| crystal | symmetry | case | functional | remark | result |
|---|---|---|---|---|---|
| non-crystalline In–Ga–Zn oxide with [In]:[Ga]:[Zn] = 3:2:1 | - | O atom (bonded to 3 In and 1 Zn; 3.17 Å from the defect) at an O vacancy holding one H (charge +1; as H on metal; the missing O was bonded to 2 In and 1 Ga; nearest metals Ga at 1.8 Å, In at 2.2 Å, In at 2.3 Å, In at 3.6 Å and Ga at 3.7 Å) | HSE06 on r²SCAN geometries | such values missed their lab check; a learned potential made the glass | electric quadrupole coupling constant C_Q of the O-17 nucleus -3.61 MHz |
| hydroxylated (1̄11) surface of monoclinic HfO₂ with 2.3 terminal OH/nm² and 2.3 bridging OH/nm² | - | band of the O-H stretch of OH bonded to Hf (one mode per cell) at the reacting site before the step O-H* + Si(nPr)Cl3 → O-Si(nPr)Cl2* + HCl, 1.3 nm² surface cell | r²SCAN+rVV10 | - | mean internuclear distance r of the bonds taking part in the stretch 0.961 angstrom; Cartesian spring constant between the bonded atoms along the internuclear axis 49.7 eV/Å² |
| MgAl₂O₄ spinel | - | Ruᵢ | DD-RSH-CAM | a lower state may be missing; less sure for a partly filled d or f shell; a charge may not be stable; the host's gap may be too wide; this method missed its lab check | charge-state transition level (0/+) referenced to the VBM 6.90 eV; charge-state transition level (0/+) under the CBM 2.34 eV; charge-state transition level (-/0) referenced to the VBM 7.12 eV; charge-state transition level (-/0) under the CBM 2.12 eV |
| H interstitial in amorphous Al-Sn-Zn-O (Al:Sn:Zn = 1:2:4) | - | +1 charge state, OH with O bonded to Zn (2.02 Å) and Sn×2 (2.17/2.28 Å), d(H···O) = 1.61 Å to the next O | DFT (r2SCAN) | a learned potential made the glass; this method's wavenumbers just missed their lab check | harmonic O–H bond-stretching wavenumber 2832 cm⁻¹; length of the O–H bond 1.012 angstrom; Bader net charge on hydrogen 0.63 e |
| α-quartz SiO₂(101̄0) with 7.6 × 10¹⁴ vicinal silanols cm⁻² | - | etch step (*O)2SiF2 + HF(g) + NH3(g) → (*O)SiF3 + *OH + NH3(g) (HF breaking the Si-O back bond, with NH3 as the proton's relay; once the site has reacted with 1 HF), cell area 1.31 nm² | RPBE//r²SCAN+rVV10 | r2SCAN+rVV10 missed its lab check on barriers; a better way to the gas may need less; a lower path may exist; a proton is already shared or passed in the adsorbed state | overall energy barrier (largest increase from any state to a subsequent one, including desorption) 1.14 eV |
| otherwise adsorbate-free Si(001)(2×1) | - | band of the Si-H stretch of SiH bonded to two Si and Sn (one mode per cell) at the reacting site before the step H* + H* → H2(g) (at the two atoms of one dimer (Si-H and Sn-H)), 2.4 nm² surface cell | r²SCAN+rVV10 | not checked against measurements | IIR per cell (E ⊥ surface) 9.9 km/mol |
| gaseous YCl3(thf)⁻ | - | doublet, anion of: trichloro(tetrahydrofuran)yttrium | ωB97X-D3(BJ) | - | widest angle at yttrium between Y–Cl and Y–O bonds 173 deg |
| short-circuited metal-insulator-metal stack (metal: Ag(001), insulator: wurtzite AlN(0001)) | - | 8 cation layers thick, fcc Ag strained to match the film, abrupt interfaces, single domain | PBEsol on r²SCAN+rVV10 geometries | the same calculation in HSE06 missed its lab check; the electrode is strained by up to 7.0%; an electrode reconstructed | electron barrier height for polarization directed away from the interface 3.42 eV; Φn (P pointing toward the interface) 2.05 eV; hole Schottky barrier height with polarization pointing away from the interface 0.76 eV; hole injection barrier at the electrode to which the polarization points 2.13 eV |
| clean Ru(0001) | - | Cl atom (bonded to Si, and to Ru of the surface; one of 2 alike) of intact adsorbed SiMeCl3, 0.99 nm⁻² coverage | r²SCAN ΔSCF on r²SCAN+rVV10 geometries | not checked against measurements; at best metastable, as a reacted form is lower | core-level Cl 2p3/2 binding-energy shift (relative to Cl bonded to Si in gaseous SiMeCl3, after adding the adsorbate-free surface's work function) -0.80 eV; initial-state part of the Cl 2p3/2 shift (relative to Cl bonded to Si in gaseous SiMeCl3, after adding the adsorbate-free surface's work function) 1.79 eV; final-state (screening) part of the Cl 2p3/2 shift (relative to Cl bonded to Si in gaseous SiMeCl3, after adding the adsorbate-free surface's work function) -2.59 eV |
| amorphous In-Zn oxide (In:Zn = 1:1) | - | O atom (bonded to 3 In and 1 Zn at 1.96 to 2.23 Å), defect-free, quenched sample 5 | r²SCAN with semicore states | such values missed their lab check; a learned potential made the glass | electric quadrupole coupling constant C_Q of the O-17 nucleus -1.65 MHz |
| a-Ga-Zn-O (cation ratio Ga:Zn = 2:1) | - | O atom (neighbours Ga at 1.82 Å (which has 4 O), Ga at 1.84 Å (4 O), Zn at 2.05 Å (4 O)), quenched structure 4, no defects, broadening of 1 eV, energy axis shifted so the ZnO peak matches experiment | r²SCAN with a full core hole | not checked against measurements; a learned potential made the glass | O K-edge absorption intensity at the top of peak 1 of 3 (as a cross section) 1.07 Mb; O K-edge XAS intensity at the top of peak 2 of 3 (as a cross section) 0.95 Mb; σ_abs at the 3rd of 3 O K-edge peaks 0.37 Mb |
| Cu_In + H near the interface of amorphous HfO₂ on amorphous In₂O₃ | - | 3.2 Å into the a-In₂O₃ from interface 1 | hybrid DFT (HSE06) | one site in one model; its depth differs with its charge | net spin magnetic moment in charge state +2 1 μB; Hirshfeld spin moment of the Cu atom carrying the most spin, charge state +2 0.70 μB |
| HfZrO₄ | Pc | (Ga_Hf–Ta_Hf) defect complex, ordered alloy, lowest-energy configuration for each charge state | DFT (r2SCAN) | not checked against measurements | P_min (q = 0), lowest principal value of the elastic dipole tensor Pij (P > 0 for expansion) -8.9 eV; middle principal value of the elastic dipole tensor Pij at q = 0 (positive = expands the crystal) -8.1 eV; largest eigenvalue of the defect force-dipole tensor at charge 0 (positive when the defect expands the lattice) 0.4 eV |
| amorphous In-Ga oxide (In:Ga = 1:5) | - | Ga atom (bonded to 4 O; 3.34 Å from the defect) at an O vacancy (charge 0; the missing O was bonded to 1 In and 2 Ga; nearest metals Ga at 1.3 Å, Ga at 1.4 Å, In at 2.6 Å, Ga at 3.3 Å and In at 3.7 Å) | DFT (r2SCAN) | not checked against measurements; a learned potential made the glass; with the core hole its sign may differ | Ga 1s XPS binding energy shift (initial-state approximation) referenced to the mean of all Ga sites in the defect-free film 0.09 eV; initial-state Ga 1s core-level binding energy shift relative to the same atom in the defect-free structure -0.01 eV |
| non-crystalline In–Ga–Zn oxide with [In]:[Ga]:[Zn] = 1:2:1 | - | Zn atom (bonded to 4 O; 2.83 Å from the defect) at interstitial H (charge -1; as a hydroxyl; nearest metals Zn at 2.3 Å, Zn at 2.4 Å, Ga at 2.6 Å, Zn at 2.8 Å and Ga at 3.1 Å) | DFT (r2SCAN) | not checked against measurements; a learned potential made the glass; metals trap two of the electrons, and in HSE06 such forms are almost never as stable as charge +1; without the cell's charged background, about 0.2 eV higher per unit of positive charge; with the core hole its sign may differ | Zn 1s XPS binding energy shift (initial-state approximation) referenced to the mean of all Zn sites in the defect-free film -0.12 eV; initial-state Zn 1s core-level binding energy shift relative to the same atom in the defect-free structure -0.18 eV |
| gas-phase ion-pair formation e⁻ + YCl2(NMe2) → YCl(NMe2)⁺ + Cl⁻ + e⁻ | - | - | r²SCAN-D4//ωB97X-D3(BJ) | not checked against measurements | Eth (thermochemical, 0 K) 7.50 eV |
| gaseous Ga(NH3) | - | name: amminegallium | binary-encounter-Bethe (BEB) theory on Hartree-Fock orbitals with an ωB97M-V threshold | this method missed its lab check | maximum total ionisation cross section by electron impact 8.04 Å² |
| reaction Al(CH2CHCH2)(N(CH3)2)* → Al(N(CH3)2)* + CH2CHCH2* on Al-terminated NiAl(100) | - | - | optB88-vdW//rev-vdW-DF2 | the same calculation in rev-vdW-DF2 missed its lab check | activation energy from the adsorbed reactant 0.78 eV |
| Ge(100)-(2×1) surface made up of H–Ge–Ge–SH dimers with all SH groups on one side of the row | - | band of the Ge-S stretch of SH bonded to Ge (mixed with the Ge-S stretch of S bonded to Ge and Si; 2 modes per cell) at the reacting site after the step S-H* + SiMe3(NMe2) → S-SiMe3* + HNMe2, 1.3 nm² surface cell | r²SCAN+rVV10 | the product may have lower forms | mean internuclear distance r of the bonds taking part in the stretch 2.247 angstrom; Cartesian spring constant between the bonded atoms along the internuclear axis 10.1 eV/Å²; share of the assigned vibration in the band 47 % |
| bixbyite In₂O₃ | Ia3̄ | Ag_In, on In bonded to 6 O at 2.18 Å on average, magnetization 1 μB per cell at charge +1 and 0 μB per cell at charge 0, not the lowest-energy form at charge 0 | HISS | such values missed their lab check | Franck–Condon relaxation energy in charge state +1 after a vertical transition from charge state 0 0.90 eV; electron–phonon coupling strength (Huang–Rhys factor) in charge state +1, from the geometry of charge state 0 23; ħω_eff, charge state q = +1, along the +1/0 configuration coordinate 35 meV; Franck–Condon relaxation energy in charge state 0 after a vertical transition from charge state +1 1.04 eV; electron–phonon coupling strength (Huang–Rhys factor) in charge state 0, from the geometry of charge state +1 29; ħω_eff, charge state q = 0, along the +1/0 configuration coordinate 31 meV |
| Si-N bond scission by aqueous H₃PO₄ in SiF₃-N(SiH₃)₂ (a model cluster for Si3N4) | - | explicit solvation by 4 further H2O, 1 mol dm⁻³ etchant, by an associative mechanism | ωB97M-V/SMD//B3LYP-D4 | this method missed its lab check | ΔG of the product complex vs. separated reactants (25 °C) -11.7 kJ/mol |
| aqueous oxidation of the Si-As bond of SiH2(OH)-AsH2 (a cluster model of arsenic-doped silicon) by H2O2 with NH3 | - | stepwise oxidation mechanism, with 3 additional explicit waters, etchant as a preformed complex at 1 M | ωB97M-V/C-PCM//B3LYP-D4 | this method missed its lab check; the change with temperature is unreliable | per-bond log10 TST rate (rate in s⁻¹) for 1 M preassociated etchant at T = 80 °C 2.8 |
| aqueous [WOF4(H2O)]⁻ | - | octahedral, doublet | ωB97M-V/SMD//B3LYP-D4 with 12 explicit outer waters | - | total IAO charge of the explicit outer hydration shell -0.03 e |
| dissociation of adsorbed CH₂CHC into adsorbed CHCHC and H on Pt(111) | - | - | r²SCAN+rVV10//rev-vdW-DF2 | the same calculation in rev-vdW-DF2 missed its lab check | activation energy from the adsorbed reactant 1.00 eV |